First-principles data

| Formula | Space group | System | Method | Remark | Result |
|---|---|---|---|---|---|
| Ta6InBi | Pm-3 | - | HSE06 | doubtful: it includes the strain energy of another functional's geometry | formation energy 0.07 eV atom⁻¹ |
| Sr₃Sc₂O₇ | I4/mmm, tetragonal | - | MACE-MPA-0 (machine-learned potential) | - | mean atomic volume 14.8 A^3/atom |
| CaCu₂O₃ | Cmmm, orthorhombic | - | rMGGAC | - | electronic density of states near the Fermi level (within about 0.2 eV) 0.321 states/eV per atom |
| BaAgSn6 | P4/mmm | - | PET-OMAD-S (machine-learned potential) | - | formation energy -0.22 eV atom⁻¹ |
| Ag4Ge | P4/nbm | - | r2SCAN | - | mass density 9.203 g cm⁻³; mean NN distance 2.681 Å; cell length a 6.387 Å; c 4.459 Å |
| CaCu₂Ga | R3̄m, rhombohedral | in the CaCu₂Al lattice | HSE06 | - | Θ_D (elastic) 302.1 K |
| V | Im-3m | - | rSCAN | - | electronic density of states near the Fermi level (within about 0.2 eV) 1.658 states/eV per atom; mean Fermi speed 4.155 10⁵ m/s |
| Ba₃Mg₃In₂Ga | P6̄2m, hexagonal | - | AM05 | - | electronic density of states near the Fermi level (within about 0.2 eV) 0.930 states/eV per atom |
| ordered Ga₀.₆₂₅Al₀.₃₇₅Se₀.₆₂₅S₀.₃₇₅ | P3m1, trigonal | external pressure of 6 GPa | r2SCAN+D3(BJ) | - | cell length a 3.583 Å; c 29.84 Å; mass density 4.608 g cm⁻³; mean NN distance 2.356 Å; shortest Al nearest-neighbour distance 2.291 Å; distance from Al to its farthest first-shell neighbor 2.515 Å |
| FeRhO₄ | Imm2, orthorhombic | - | MACE-MPA-0 (machine-learned potential) | without LO-TO splitting | top zone-centre optical mode 596 cm^-1 |
| Ca4BiSe2Cl | I4/mmm | - | r2SCAN | - | C33 82.11 GPa; C44 22.49 GPa; polycrystalline Poisson's ratio ν (Hill average) 0.227; speed of sound (longitudinal, polycrystalline) 4.375 km/s; transverse elastic wave velocity in the polycrystal 2.600 km/s; Θ_D (elastic) 281.6 K |
| V₇Ge | I4/mmm, tetragonal | - | PET-OMat-S (machine-learned potential) | - | G_Hill 37.47 GPa; Hill-averaged Young's modulus 104.8 GPa; C11 228.0 GPa; C12 144.0 GPa; C13 144.7 GPa; C33 223.7 GPa |